Simulation summary

TaSiAs [P4/nmm], interstitial H by DFT-r2SCAN → binding energy (BE) of one additional H atom -1.34 eV, partial atomic volume of a single added H atom 6.8 Å^3, ΔM_tot of the cell on adding one H atom 0.00 Bohr magnetons
Pd27Rh3Y10 [No. 87] by DFT-PBEsol → formation enthalpy -0.81 eV/atom